{"compound": "AlZn2", "space_group": "I4/mmm", "method": "DFT-r2SCAN", "mass density [g/cc]": 5.81, "formation energy ΔEcp relative to the most competing phases [meV per atom]": 37, "energy of cohesion [eV/atom]": 2.14, "density of states at the Fermi level [per eV per atom]": 0.28}
{"compound": "rock salt NY", "space_group": "Fm-3m", "system": "hydrogen at an interstitial site", "method": "a hydrogen-like model (on r²SCAN's band mass)", "remark": "a hydrogen-like estimate", "donor ionization energy [eV]": 0.00, "depth ΔE of the deepest defect level from the closer of Ec and Ev [eV]": 0.00}
{"compound": "BaK2Mo2O8", "space_group": "R-3m", "method": "DFT-r2SCAN", "mass density [g/cc]": 4.00, "energy of cohesion [eV/atom]": 5.41}
{"compound": "N16WZr15", "space_group": "Im-3m", "system": "(310) surface plane", "method": "DFT-r2SCAN", "surface energy γ [J/m2]": 2.02}
{"compound": "BaLa3Sr2Te6", "space_group": "P-4m2", "method": "DFT-PBEsol", "K0 [GPa]": 47}
{"compound": "CdRb2SnTe4", "space_group": "I-42m", "method": "r²SCAN+rVV10", "average volume per atom [Å^3/atom]": 35.9}
{"compound": "Bi2MgO6", "space_group": "P-31m", "method": "DFT-HSE06", "theoretical direct band gap [eV]": 2.14, "bandgap calculated with spin–orbit coupling (SOC) [eV]": 2.08, "measured": "Bi2MgO6 (P42/mnm): optical gap = 1.61 eV (diffuse reflectance), optical gap = 1.8 eV (diffuse reflectance)"}
{"compound": "O5Ta2", "space_group": "P4/nmm", "system": "zirconium substitutional on tantalum", "method": "the study of a defect (r²SCAN, against HSE06's band edges)", "formation energy of the dopant with the Fermi level at midgap [eV]": 1.24}